First-principles data

| Compound | Space group | System | Functional | Result | measured |
|---|---|---|---|---|---|
| MnNbGe₄ | - | film with its surfaces parallel to the (100) planes, ~8 Å thick ({001} of the parent tetragonal lattice) | GGA-PBE | E_vac − E_F 4.45 eV | - |
| AlB2-type HfB2 | P6/mmm | (11-20) surface, 4.7 Å film | vdW-DF | calculated bandgap 0.00 eV | bulk HfB2 (P6/mmm): band gap = 0 eV (a metal, no gap) |
| β-Ge₃N₄ | P6₃/m, No. 176 | (0001) facet, t_film = 4.6 Å | PBE0@PBE | ionization energy 7.29 eV | - |
| Ti₅ZrN₆ | C2/m, No. 12 | (100) facet, t_film = 12.8 Å | GGA-PBEsol | surface formation energy 1.74 J m-2 | - |